bilayer of MoSSe (Se-Mo-S from the bottom) on MoSe2 sliding from AbA BcB to AbA CaC stacking, stacking notation starts at the bottom, capitals mark anions, common in-plane lattice imposed on the layers
functional: optB86b-vdW
remark: not checked against measurements; sensitive to the choice of valence shells
interlayer Eb (AbA CaC): 24.77 meV Å⁻²
sliding energy barrier from AbA CaC stacking: 16.13 meV per unit cell
E_barrier/area for interlayer sliding from AbA CaC: 1.756 meV Å⁻²
sliding barrier (out of AbA BcB stacking): 15.23 meV per unit cell
interlayer τ_max (sliding from AbA CaC): 469 MPa

parallel bilayer of SnS2 on H-MoTe2 sliding from AbA BcA to AbA CaB stacking, stacking notation starts at the bottom, capitals mark anions, common in-plane lattice imposed on the layers
functional: optB86b-vdW
remark: not checked against measurements; rough, as the gap is nearly or fully closed; sensitive to the choice of valence shells
interlayer binding energy (in AbA BcA stacking): 23.79 meV/Å²
sliding barrier (out of AbA BcA stacking): 37.27 meV per unit cell
sliding barrier per area (out of AbA BcA stacking): 3.344 meV/Å²
sliding energy barrier from AbA CaB stacking: 5.21 meV per unit cell
peak interlayer shear stress (out of AbA BcA stacking): 635 MPa

antiparallel bilayer of ZrS2 on GaSe sliding from AbbA BaC to AbbA CbA stacking, stacking notation starts at the bottom, capitals mark anions, common in-plane lattice imposed on the layers
functional: LDA
remark: not checked against measurements; the LDA lacks long-range dispersion
interlayer binding energy (in AbbA CbA stacking): 11.40 meV/Å²

two-layer stack of HfS2 over GaS in parallel orientation with interlayer slip from AbbA BcA to AbbA CaB, stacking notation starts at the bottom, capitals mark anions, common in-plane lattice imposed on the layers
functional: optB86b-vdW
remark: not checked against measurements; sensitive to the choice of valence shells
interlayer binding energy (in AbbA BcA stacking): 20.51 meV/Å²
sliding barrier (out of AbbA BcA stacking): 18.71 meV per unit cell
sliding barrier per area (out of AbbA BcA stacking): 1.665 meV/Å²
sliding barrier (out of AbbA CaB stacking): 7.37 meV per unit cell
peak interlayer shear stress (out of AbbA BcA stacking): 352 MPa

parallel bilayer of HfS2 sliding from AbC AbC to AbC BcA stacking, registry given bottom first, anions in caps
functional: r²SCAN+rVV10
remark: not checked against measurements
interlayer binding energy (in AbC AbC stacking): 17.23 meV/Å²
sliding barrier (out of AbC AbC stacking): 24.23 meV per unit cell
sliding barrier per area (out of AbC AbC stacking): 2.126 meV/Å²
sliding barrier (out of AbC BcA stacking): 4.39 meV per unit cell
peak interlayer shear stress (out of AbC AbC stacking): 425 MPa

5-layer stack of H-MoTe2 in AbA BcB AbA BcB AbA stacking, registry given bottom first, anions in caps
functional: r²SCAN+rVV10
remark: not checked against measurements
interlayer binding energy Eb per interface: 21.64 meV Å⁻²
potential step (top vacuum minus bottom vacuum): 0.0 mV
out-of-plane 2D polarization (positive upward): 0.000 pC/m

3-layer stack of GaS in AbbA CaaC AccA stacking, registry given bottom first, anions in caps
functional: r²SCAN+rVV10
remark: not checked against measurements
interlayer binding energy Eb per interface: 15.49 meV Å⁻²
potential step (top vacuum minus bottom vacuum): 10.3 mV
out-of-plane 2D polarization (positive upward): 0.091 pC/m

a 4-layer stack of WSe2 in AbA CaC AcA CaC stacking, sites lettered from the bottom, anions in capitals
functional: LDA
remark: not checked against measurements; the LDA lacks long-range dispersion
interlayer binding energy Eb per interface: 13.10 meV Å⁻²

4-layer stack of BN in Ab Ca Ac Cb stacking, registry given bottom first, anions in caps
functional: LDA
remark: not checked against measurements; the LDA lacks long-range dispersion
interlayer binding energy Eb per interface: 10.24 meV Å⁻²

parallel-aligned WS2 bilayer undergoing in-plane interlayer translation from AbA BcB to AbA CaC registry, strain: +4% biaxial, stacking order: bottom → top, anions: uppercase
functional: rev-vdW-DF2
remark: not checked against measurements; sensitive to the choice of valence shells
interlayer binding energy: 21.63 meV Å⁻²
interlayer slip barrier: 17.75 meV per unit cell
area-normalized sliding barrier: 1.886 meV Å⁻²
maximum interlayer shear stress: 502 MPa

parallel-stacked bilayer GaSe switched from AbbA BccB to AbbA CaaC by interlayer sliding, registry given bottom first, anions in caps
functional: rev-vdW-DF2
remark: not checked against measurements; sensitive to the choice of valence shells
interlayer binding energy: 15.57 meV Å⁻²
interlayer slip barrier: 14.39 meV per unit cell
area-normalized sliding barrier: 1.161 meV Å⁻²
maximum interlayer shear stress: 267 MPa

4-layer stack of InSe in AbbA BaaB AbbA BaaB stacking, registry given bottom first, anions in caps
functional: r²SCAN+rVV10
remark: not checked against measurements
interlayer binding energy Eb per interface: 14.82 meV Å⁻²
potential step (top vacuum minus bottom vacuum): 0.0 mV
out-of-plane 2D polarization (positive upward): 0.000 pC/m